Calculated properties

When the (010) face of Ti-Cu-Au compound TiCu₂Au [#59] is calculated with r²SCAN, the electron work function is 4.59 eV. When samarium copper oxide (Sm₂Cu₃O₆) [#12] is calculated with r2SCAN+U, the density is 7.33 g cm⁻³ and the signed distance to the hull of all other phases (positive above) is 42 meV per atom. We ran r2SCAN+rVV10 on CuAgSF₆ [#1] and found that its maximum local moment m_max is 0.75 μB and its energy advantage of parallel spin alignment over the best alternative arrangement is -29 meV per magnetic atom. When AlFe₃Mn₈Li₄O₁₆ [#115] is calculated with r2SCAN+U, the magnetization allowing for noncollinear spins is 0.21 T and the net moment per magnetic atom from an unconstrained noncollinear calculation is 0.63 μB. When manganese tin sulfide (MnSnS₂) [#31] is calculated with r2SCAN+rVV10, the density is 4.27 g cm⁻³, the signed distance to the hull of all other phases (positive above) is 19 meV per atom and the E_coh is 4.06 eV/atom. We ran r2SCAN+rVV10 on Y2TaPdS6 [P21/c] and found that its computed VBM–CBM gap is 0.00 eV. When Mg₂FeV₄O₂₀P₄H₂ [#2] is calculated with r2SCAN+U, the density is 3.53 g cm⁻³ and the signed distance to the hull of all other phases (positive above) is 5 meV per atom. When the (100) face of cobalt gallium germanide (Co₃Ga₂Ge) [#65] is calculated with r²SCAN, the electron work function is 4.68 eV. We ran r²SCAN on Be₄Ge₅As₆Po [#216] and found that its average volume per atom is 20.8 A^3/atom. We ran r2SCAN+U on V₁₀Si₃O₁₆ [#166] and found that its maximum local moment m_max is 2.18 μB, its spontaneous magnetization is 0.00 T and its energy advantage of parallel spin alignment over the best alternative arrangement is -308 meV per magnetic atom. When strontium copper rhodium nitride (SrCu₂RhN₃) [#25] is calculated with r²SCAN, the maximum local moment m_max is 0.06 μB, the spontaneous magnetization is 0.01 T and the unsigned degree of spin polarisation at E_F is 5 %. We ran r²SCAN on Sr₂MgO₆S [#67] and found that its average volume per atom is 13.0 A^3/atom. When HfTe2Se3 [Cmcm] is calculated with r2SCAN+rVV10, the heat of formation is -0.72 eV/atom. We ran r²SCAN on the La-Nb-Sn compound LaNbSn₂ [#63] and found that its heat of formation is -0.54 eV/atom. When GeTeSe [#11] is calculated with r2SCAN with spin-orbit coupling, the signed inversion gap at the r2SCAN level (positive if normal, negative if inverted) is -0.85 eV. When lanthanum hafnium oxide (La₂HfO₄) [#139] is calculated with r²SCAN, the heat of formation is -3.35 eV/atom.